Simulation summary

splitting of Al(CH$_{3}$)$_{2}$* into co-products Al(CH$_{3}$)* and CH$_{3}$* on the (111) face of nickel was studied in rev-vdW-DF2 (remark: this method missed its lab check), where its activation barrier relative to the adsorbed reactant equals 0.02 eV.
Within DFT (r2SCAN), a Zn atom (bonded to 4 O; 3.49 Å from the defect) at an O vacancy holding one H (charge -1; as H on metal; the missing O was bonded to 1 In and 3 Zn; nearest metals Zn at 1.8 Å, Zn at 2.2 Å, In at 2.3 Å, Zn at 2.5 Å and Zn at 3.1 Å) in amorphous ternary oxide containing indium and zinc in a mole ratio of 1 to 5 (remark: such values missed their lab check; a learned potential made the glass; it may ionize in a larger cell; metals trap two of the electrons, and in HSE06 such forms are almost never as stable as charge +1) is found to have a nuclear quadrupole coupling constant C_Q of ⁶⁷Zn of -19.5 MHz and an electric-field-gradient (EFG) asymmetry η of 0.42.
Within transition-state theory on HSE06-D3(BJ)//r2SCAN+rVV10, the reaction Si2H6(g) + H* → Si2H5* + H2(g) (exchange with a surface group; the molecule's Si atom gives one of its own H atoms to the leaving group, and takes the surface's) at a surface Si atom on H-terminated Si(111) (1.15 nm² cell) (remark: not checked against measurements) is found to have a log10 k for the surface reaction of the adsorbed reactant (k in s⁻¹, 800 °C) of 4.0.
A Mg monovacancy paired with a H interstitial defect in periclase (magnesium oxide) (charge -1) was studied in DFT (r2SCAN) (remark: such values missed their lab check), where its O 1s E$_{B}$(defective) − E$_{B}$(pristine) in the initial-state picture for an atom 1.5 Å from the defect centre equals 1.50 eV, its initial-state chemical shift of the O 1s binding energy with respect to the defect-free host, averaged over 4 atoms located 2.3 Å from the center of the defect equals -1.05 eV and its O 1s E$_{B}$(defective) − E$_{B}$(pristine) in the initial-state picture for an atom 2.7 Å from the defect centre equals -1.22 eV.
a pseudomorphic W overlayer on bare TiN(111)-Ti (3 monolayers) was studied in r2SCAN+rVV10 (remark: the slab's magnetism may be an artefact), where its work function Φ equals 4.62 eV, its shortest adlayer–Ti(substrate) interatomic distance, first adlayer equals 2.73 Å, its first-layer Bader charge per atom equals -0.53 e, its magnitude of the Hirshfeld spin moment per top-layer atom equals 0.00 Bohr magnetons and its top-layer d-band center, ε$_{d}$ − E$_{F}$ equals 0.10 eV.
Within r2SCAN+rVV10, an O atom (in C2F3O2; bonded to C, and to Zr of the surface; one of 2 alike) of the adsorbed product of the step OH* + CF3COOH → O2CCF3* + H2O on OH-terminated m-ZrO$_{2}$(-111) (4.5 bridging OH nm⁻²) (coverage 0.75 per nm²) (remark: the product may have lower forms) is found to have an oxygen–carbon bond length of 1.26 Å, an adsorbate–surface O–Zr bond length of 2.27 Å and a z coordinate relative to the highest non-hydrogen atom of the slab without adsorbate of 0.4 Å.
a C vacancy near the interface of SiO2 on 4H-SiC(11-20) (5.3 Å into the 4H-SiC from interface 2, at a site bonded to 4 Si) was studied in TASK (remark: one site in one model; the same calculation in HSE06 missed its lab check), where its U_eff (q = +1) equals 0.03 eV, its U_eff (q = 0) equals 1.29 eV and its U_eff (q = -1) equals -0.26 eV.
The recoil ejection of F from the surface of slab of Si$_{0.5}$Ge$_{0.5}$(100)-(2×1) with each dimer atom capped by a single H and HF subsequently added at an areal density of 4.9 nm⁻² (kick along the outward normal to the F atom, which has 1 F-Si bond to the surface and is outermost, 1.22 nm² cell at 0 K, one trajectory after a recoil of 7.923 eV) was studied in r2SCAN molecular dynamics, where its peak retarding force on the recoiling fluorine atom equals 4.60 eV/Å, its upward displacement of the F atom at maximum force equals 0.53 Å, its polar emission angle as the F comes clear of the surface equals 21 deg, its E$_{kin}$,∥(F) on clearing the surface equals 0.10 eV, its substrate kinetic energy as the fluorine atom escapes from the surface equals 1.00 eV and its displacement of the most displaced slab atom as the fluorine atom clears the surface equals 1.13 Å.
a free-standing (100) film of 6 cation layers cut from monoclinic (P21/c) HfO2 (with 2 × (O replaced by NH) on each face per 27 Å² cell) was studied in HSE06 on r2SCAN+rVV10 geometries (remark: not checked against measurements; sensitive to the arrangement of H), where its absolute vacuum-level difference between the two surfaces equals 0.00 eV and its IE shift vs. bare film (from bulk E$_{v}$, avg. of both faces) equals -1.85 eV.
a single gas-phase pair of neutral Ar and Ta atoms (lowest electronic state found, spin-unrestricted) was studied in scalar-relativistic ωB97M-V (remark: unlike r2SCAN's), where its N$_{α}$ − N$_{β}$ at R = 2.2 Å equals 3.
Within HSE06 + transition-state theory with a kT/h prefactor, an O vacancy near the interface of amorphous Al2O3 on amorphous InGa3Zn2O8 (0.8 Å into the amorphous InGa3Zn2O8 from interface 2, total charge +2, reaction: H in the O vacancy + H on a nearby anion → the vacancy + H2) (remark: one path at one site in one model; not checked against measurements) is found to have a decadic logarithm of the ZPVE-corrected rate constant of the reverse reaction in s⁻¹ at 125 °C of -2.0 and a decadic logarithm of the ZPVE-corrected rate constant of the reverse reaction in s⁻¹ at 400 °C of 4.3.
Sn on In's site in zinc-blende InAs in F-43m (charge +1, no free-carrier scattering) was studied in HSE06 (partly with r2SCAN force constants) + T-matrix and Boltzmann transport (remark: the same calculation in r2SCAN missed its lab check on dopants that give free carriers; the defect's scattering is probably a little low), where its lattice thermal conductivity κ$_{L}$ (300 K, 1e17 defects/cm³) equals 27.3 W/(m K), its phonon thermal conductivity at 300 K and a defect density of 1 × 10¹⁸ cm⁻³ equals 27.2 W/(m K), its κ$_{lat}$(300 K) at a defect concentration of 1×10¹⁹ cm⁻³ equals 27.0 W/(m K), its lattice thermal conductivity κ$_{L}$ (300 K, 1e20 defects/cm³) equals 25.3 W/(m K) and its lattice thermal conductivity κ$_{L}$ (300 K, 1e21 defects/cm³) equals 18.5 W/(m K).
the gas-phase reaction WO2F2 + NH3 → WO2F(NH2) + HF was studied in CCSD(T)//PBE0-D3(BJ) (remark: not checked against measurements; the barrier from the reactants' complex may be much higher), where its ΔH‡ (298 K), one step, relative to separated reactants equals 31.1 kJ mol⁻¹.
Within r2SCAN+rVV10//rev-vdW-DF2, the splitting of adsorbed CH$_{3}$N into adsorbed CH$_{3}$ and one nitrogen adatom on the silicon-terminated (10-11) plane of hexagonal MoSi$_{2}$ (remark: the same calculation in rev-vdW-DF2 missed its lab check) is found to have an activation barrier relative to the adsorbed reactant of 2.32 eV.
Within hybrid DFT (HSE06), oxygen interstitial near the heterointerface of an amorphous HfO$_{2}$ film on amorphous SiO$_{2}$ (0.3 Å into the amorphous HfO2 from interface 2, bonded to 2 O at charge +2, bonded to 1 Hf + 1 Si at charge -2) (remark: one site in one model; this method missed its lab check) is found to have a Fermi-contact term A$_{iso}$ for O-17, atom of highest spin density, q = +1 of -53.1 MHz.
a C dangling bond (backed by three Si) near the interface of Al2O3 on 4H-SiC(0001) (0.9 Å into the 4H-SiC from interface 2, the C face, (000-1), of 4H-SiC against Al2O3, total charge +1, reaction: among the atoms of C-H + H in a bond of the channel, a step that breaks C-Si, C-H and Al-H and forms C-H and C-Al) was studied in HISS (remark: one path at one site in one model; a more direct path may be much lower; the same calculation in HSE06 missed its lab check), where its energy of the transition state relative to the neutral dangling bond alone, H2 in the gas and a hole at the valence edge of 4H-SiC equals -1.16 eV.
the splitting of a free AlClBr$_{2}$ molecule into neutral AlClBr and Br fragments was studied in ωB97M-V//ωB97X-D3(BJ) (remark: not checked against measurements), where its bond dissociation energy (BDE) at 0 K equals 4.20 eV.
Within r2SCAN+rVV10//rev-vdW-DF2, adsorbed O$_{3}$ on Ir(211) (remark: the same calculation in rev-vdW-DF2 missed its lab check on binding energies; a stray imaginary mode, so a lower structure may lie near; some starts fell apart, so it may be short-lived) is found to have a harmonic-oscillator adsorption free energy at 10 Pa, 200 °C of -2.80 eV, a harmonic-oscillator adsorption free energy at 10 Pa, 300 °C of -2.58 eV and a harmonic-oscillator adsorption free energy at 10 Pa, 400 °C of -2.35 eV.
Bis(cyclopentadienyl)ruthenium adsorbed on a full inhibitor layer of acetic acid (bound by AcOH → C2H3O2* + ½ H2; 7.6 per nm²), less one molecule per cell, on clean (0001) facet of Ru (1.57 nm² cell) was studied in r2SCAN+rVV10, where its nearest-neighbour distance from the molecule's C to inhibitor H equals 2.56 Å, its height of the precursor Ru atom above the topmost heavy atom of the undisturbed layer equals 3.2 Å and its q$_{Bader}$ of the adsorbed molecule equals 0.02 e.
Within ωB97M-V//ωB97X-D3(BJ), gaseous Ru(MeCp)(dmpd) (name: (2,4-dimethylpentadienyl)(methylcyclopentadienyl)ruthenium) is found to have a cation energy change on optimisation from the neutral molecule's geometry of -0.46 eV.
O vacancy in the vicinity of the a-Al$_{2}$O$_{3}$/a-HfO$_{2}$ interface (3.1 Å into the amorphous Al2O3 from interface 2, at a site bonded to 3 Al) was studied in hybrid DFT (HSE06) (remark: one site in one model; a metastable level; this method missed its lab check), where its thermodynamic charge-state transition energy (+1/0) measured from the valence band top of amorphous HfO$_{2}$ equals 3.54 eV, its separation between the amorphous HfO$_{2}$ conduction-band edge and the +1/0 trap level, E$_{C}$ − E$_{t}$ equals 2.01 eV, its thermodynamic charge-state transition energy (+1/0) measured from the valence band top of amorphous Al$_{2}$O$_{3}$ equals 3.42 eV and its separation between the amorphous Al$_{2}$O$_{3}$ conduction-band edge and the +1/0 trap level, E$_{C}$ − E$_{t}$ equals 2.02 eV.
Si-H bond breaking in Si(OH)$_{3}$-H (etch species: OH⁻, solvent: water) (3 further explicit waters, etchant at 1 mol/L, associative path) was studied in PBE0-D3(BJ)/SMD//B3LYP-D4 (remark: this method missed its lab check), where its G(product complex) − G(separated reactants) at 25 °C equals -89.0 kJ mol⁻¹.
Within PBEsol + defect scattering theory, a Mg-for-Si substitution in orthorhombic nickel monosilicide (NiSi) in Pnma, orthorhombic (remark: not checked against measurements) is found to have an isotropic average of the dilute-limit defect resistivity per at.% of 6.00 μΩ cm per at.%.
Within r2SCAN+rVV10, the reaction Hf(NMe2)4 → C8H23HfN4* + H* (by C-H scission, on the surface's metal atoms; Hf(NMe2)4 = tetrakis(dimethylamido)hafnium) at a full inhibitor layer of aniline (bound by aniline → C6H6N* + ½ H2; 4.5 per nm²) on bare TiN(100) (1.78 nm² cell) (remark: not checked against measurements; from a constrained structure, not a true saddle) is found to have a TS energy relative to separated reactants of 2.80 eV and a ΔE$_{TS}$ = E$_{TS}$(with inhibitor) − E$_{TS}$(without inhibitor), best site on each surface of 4.87 eV.